Within DFT (r2SCAN), Ta0.54Hf0.28Si0.18O2.27 glass (remark: a learned potential made the glass) is found to have a low-frequency dielectric constant of 13.9.
InSnGaOx glass (In:Sn:Ga = 75:13:12) was studied in r²SCAN with HSE06's shift (remark: a learned potential made the glass), where its refractive index at a wavelength of 633 nm equals 2.106.
Within r²SCAN with HSE06's shift, amorphous Ge30As27Te43 (remark: a learned potential made the glass) is found to have a refractive index at a wavelength of 1550 nm of 4.255.
Within DFT (r2SCAN), amorphous Si70La30 oxide (remark: a learned potential made the glass) is found to have a form. energy of -3.16 eV atom⁻¹.